crystal  case  functional  remark  segregation energy from the ninth atomic layer to the second atomic layer (negative if favourable) [eV]
H-covered Si(001)-2×1, strained by −3.0% in its plane  neutral N atom on Si's site, 2.22 nm² cell  HSE06-D3(BJ)//r2SCAN+rVV10  r2SCAN+rVV10 missed its lab check; includes a rearrangement of the surface; the dopant has lost some of that site's bonds  -0.75